| Formula | Space group | Case | Functional | Computed energy gap [eV] |
|---|---|---|---|---|
| NiCo₃Fe₂ | P4mm, No. 99 | - | r2SCAN+rVV10 | 0.00 |
| SnHfS₄ | P3̄m1, No. 164 | superlattice, 2/2 stacking | HSE06+D3(BJ) | 1.97 |